First-principles data

Q: What does the learned potential PET-OMATPES give for rhombohedral UB2N (space group R-3m, no. 166)?
A: The height above the crystal of the lowest other structure found, as a learned potential alone relaxes both is 6 meV per atom.

Q: What does the learned potential PET-OMATPES give for rhombohedral Al4RhNi (space group R-3m, no. 166)?
A: The height above the crystal of the lowest other structure found, as a learned potential alone relaxes both is -82 meV per atom.